- Zn2In2O5, atomically thin sheet: RPBE calculated electronic band gap 1.7 eV